First-principles data

Al₂InNAs₂ (Cm, #8), (010) surface, 5.6 Å film
functional: HSE06
VBM depth below vacuum: 5.44 eV

RbSb (P2₁2₁2₁, #19), (100) surface, 10.8 Å film
functional: r2SCAN+rVV10
VBM depth below vacuum: 3.15 eV